Calculated properties

Q: What does r²SCAN give for Ir4PtAl5 (P4/mmm)?
A: The cell volume per atom is 13.6 Å^3/atom.

Task: estimate the r²SCAN result for InGaZnO4 (Cm).
Answer: median photon energy of the optical transitions 9.327 eV

Task: estimate the BEEF-vdW result for a neutral N interstitial in MnPt7Ge2Bi2 (I4/mmm) (24-atom cell).
Answer: mean density of states in a window of roughly ±0.4 eV centred on E_F 0.472 states/eV per atom, electron spin polarization in an energy window around E_F 11.39 %, total spin magnetic moment of the cell 8.129 μB and maximum spin magnetic moment on a single atom 3.848 μB

Q: What does HSE give for CaV2O5 (Pmmn)?
A: The calculated gap between the highest occupied and lowest unoccupied levels is 3.241 eV and the maximum spin magnetic moment on a single atom is 0.783 μB.

Task: estimate the GGA-PBEsol result for a (110) slab of B2 ErZn (7.4 Å film).
Answer: average nearest-neighbour interatomic distance 2.991 Å, slab thickness between the outermost nuclei 4.984 Å and shortest nearest-neighbor distance 2.945 Å

Task: estimate the SOGGA result for a (11-20) slab of Fe5Ge (P-3m1) (8.0 Å film) (remark: doubtful: it includes the strain energy of another functional's geometry).
Answer: surface energy 2.60 J/m2

Q: What does r²SCAN give for a neutral Co-on-Ga antisite (8-fold site) in SrCo2Ga5 (Immm) (32-atom cell) (remark: doubtful)?
A: The mean density of states in a window of roughly ±0.4 eV centred on E_F is 0.547 states/eV per atom, the electron spin polarization in an energy window around E_F is -10.09 %, the total spin magnetic moment of the cell is 4.202 μB and the maximum spin magnetic moment on a single atom is 1.952 μB.

Task: estimate the r²SCAN result for a neutral Pt-on-Ni antisite (next to 4 Ni and 8 Pt) in MoPt4Ni3 (C2/m) (32-atom cell, from the pure elements).
Answer: formation energy E_f 0.07 eV

Task: estimate the GGA-PBEsol result for the (010) surface of ZrInSb2 (Amm2) (7.9 Å film).
Answer: surface energy 0.92 J/m2

Task: estimate the r²SCAN result for a Lu substitutional on Y (6-fold site) in Y3RuO7 (C222_1) (1 in 12) (remark: not the ground state).
Answer: lattice parameter a 7.431 Å, cell parameter along the b axis 10.41 Å, unit-cell edge length c 7.342 Å, mean distance between the dopant and its 6 nearest neighbours 2.291 Å and change in average atomic volume -0.093 %

Q: What does r2SCAN+D3(BJ)+SOC give for Hf6NS (P-31c)?
A: The mean density of states in a window of roughly ±0.4 eV centred on E_F is 0.474 states/eV per atom.

Q: What does r²SCAN give for an O substitutional on N (next to 2 Hf and 4 Ti) in HfTi3C2N2 (Pmmm) (25% O)?
A: The mean density of states in a window of roughly ±0.4 eV centred on E_F is 0.274 states/eV per atom.

Q: What does mBEEF give for a (110) slab of MgLa3Al2 (P4/mmm) (10.6 Å film)?
A: The calculated bandgap is 0.00 eV.

Task: estimate the TPSS result for Ca4GeTe4S (I4).
Answer: hole effective mass (harmonic mean over directions) 0.682 m0 and excess enthalpy over a mechanical mixture of I4 Ca4GeS5 and I4 Ca4GeTe5 26.12 meV per atom

Task: estimate the r²SCAN result for Pt3In (P6_3/mmc).
Answer: lattice parameter a 5.703 Å and unit-cell edge length c 4.617 Å

Task: estimate the mBEEF result for a Pt substitutional on Be in B3 BeSe (1 in 27) (remark: doubtful: it includes the strain energy of another functional's geometry).
Answer: energy of substitution 3.60 eV